Calculated properties

formula	case	theory	electron affinity [eV]
monoclinic diarsenic tritelluride(100) surface	13.9-Å-thick slab	HSE06@PBE	4.17